Calculated properties

Task: estimate the PBEsol result for the band of the O-H stretch of hydrogen-bonded OH bonded to Si (the higher in wavenumber of 2 such; one mode per cell) at the reacting site after the step O-Hf(C5H5)(NMe2)2* → O-HfH(C5H5)(NMe2)* + MeN=CH2 (earlier: HfCp(NMe2)3 binds at O-H and loses NMe2 as HNMe2) on α-cristobalite SiO2(101) with 4.9 single silanols per nm² (1.6 nm² cell) (remark: the product may have lower forms).
Answer: mean length of the stretching bonds 0.992 Å